Calculated properties

BaLaAgTe3 (P21/m) by r2SCAN+rVV10 => volume per atom 35.6 Å3/atom
Fr4Pb3F10 (I4/mmm) by DFT (r2SCAN) => volume per atom 24.0 Å3/atom
CuFe2Cl8 (C2/m) by r2SCAN+U+rVV10 => volume per atom 24.7 Å3/atom
AgAuAl (I4mm) by DFT (r2SCAN) => volume per atom 16.4 Å3/atom
Ba2Bi2Si4O13 (C2/c) by DFT (r2SCAN) => volume per atom 14.4 Å3/atom
C12H10MnN2O6 (C2/c) by r2SCAN+rVV10 => volume per atom 9.1 Å3/atom
HfPtCu (Cmcm) by DFT (r2SCAN) => volume per atom 16.4 Å3/atom
Sb3AsS6 (Cmc21) by r2SCAN+rVV10 => volume per atom 27.0 Å3/atom
CsNiRhBr6 (P312) by r2SCAN+U+rVV10 => volume per atom 33.1 Å3/atom
La5InSn2 (I4/mcm) by DFT (r2SCAN) => volume per atom 33.6 Å3/atom
KBr7 (Cmcm) by r2SCAN+rVV10 => volume per atom 34.5 Å3/atom
VZn8 (I4/mmm) by DFT (r2SCAN) => volume per atom 14.1 Å3/atom